DFT results

| Crystal | Case | Functional | Remark | Lowest formation energy over all sites for a hydroxyl next to two trapped electrons at charge -1 [eV] |
|---|---|---|---|---|
| H interstitial in low-density amorphous InGaZnO$_4$ (5.53 g/cm³) | 168-atom cell, configuration 7, Fermi energy at the conduction band edge, ½H$_2$ reference | HSE06 hybrid DFT | a learned potential made the glass; not checked against measurements; includes a lasting rearrangement of the glass | -0.51 |